Task: estimate the r2SCAN meta-GGA result for Cd6S2Se3Te (space group P3m1).
Answer: unit-cell edge length a 4.325 angstrom and c-axis lattice parameter 21.22 angstrom

Q: What does DFT-LDA give for Zn4Hg8Se6Te3S3 (space group Cm, monoclinic) (remark: doubtful: it includes the strain energy of another functional's geometry)?
A: The E_form is -0.3 eV/atom.

Task: estimate the r2SCAN meta-GGA result for the (10-10) surface plane of Ti3Zr3SiAs2 (space group P-62m, hexagonal) (film 17.9 angstroms in thickness).
Answer: DOS near E_F (about ±0.2 eV) 0.658 states/eV per atom

Task: estimate the r2SCAN meta-GGA result for Sn_V in CV2 (space group P-3m1, trigonal) (with 8.33% tin).
Answer: unit-cell edge length a 2.904 angstrom, c-axis lattice parameter 4.615 angstrom, average nearest-neighbor distance at the 3-coordinate dopant site 2.380 angstrom and per-atom volume change ΔV/V_0 4.439 %

Task: estimate the DFT (PBEsol) result for Ni4Rh (space group I4/mmm, tetragonal) (remark: without LO-TO splitting).
Answer: highest phonon wavenumber at q = 0 (without LO–TO splitting) 285 cm⁻¹

Q: What does HSE06 hybrid DFT give for Zn_Ag (6-fold site) in Ag5Y (space group F-43m, cubic) (substituted fraction x = 1/20)?
A: The energy of substitution is -0.4 eV.

Q: What does DFT (PBEsol) give for B2 AgLa?
A: The DOS near E_F (about ±0.4 eV) is 1.094 states/eV per atom.

Task: estimate the HSE06 hybrid DFT result for Hf_Y in YS2 (space group C2/m, monoclinic) (substituted fraction x = 1/8).
Answer: calculated width of the largest electronic gap close to E_F 2.464 eV and calculated HOMO-LUMO gap 0.000 eV

Task: estimate the MACE-MPA-0 (machine-learned potential) result for Ta substituting for Zr (7-fold site) in Zr3CoSi3 (space group C2/m) (1 in 18).
Answer: energy of substitution 1.0 eV

Q: What does r2SCAN meta-GGA give for Ga_Ge in a sheet of Ge2PtSe2Te2 (substituted fraction x = 1/10) (remark: doubtful)?
A: The work function Φ is 5.7 eV.

Q: What does optB88-vdW give for BiNb9S17 (space group R3m, rhombohedral)?
A: The DOS near E_F (about ±0.4 eV) is 0.495 states/eV per atom.

Q: What does SG4 give for the (110) surface plane of Zn2Ca3Ge4 (space group C2/m, monoclinic) (film 11.7 angstroms in thickness)?
A: The work function Φ is 3.1 eV.

Task: estimate the DFT (PBEsol) result for Ti_Y in Pt9Y2Sb (space group P4/mmm, tetragonal) (substituted fraction x = 1/4).
Answer: DOS near E_F (about ±0.4 eV) 0.460 states/eV per atom

Q: What does LAK give for the (110) surface plane of LaK2O6At (space group Fm-3m, cubic) (film 9.2 angstroms in thickness)?
A: The valence band maximum below the vacuum level is 5.8 eV.

Q: What does evGW0@r²SCAN give for Tl_Cs in CoCs2S2F (space group P-3m1, trigonal) (substituted fraction x = 1/8)?
A: The calculated width of the largest electronic gap close to E_F is 1.777 eV and the calculated HOMO-LUMO gap is 1.777 eV.

Task: estimate the r²SCAN+rVV10 result for Sb_P (q = 0) (site 3 of 4) in Ga7P4Sb3 (space group Cm, monoclinic) (relative to the pure elements, supercell of 42 atoms) (remark: doubtful: it includes the strain energy of another functional's geometry).
Answer: formation energy 0.4 eV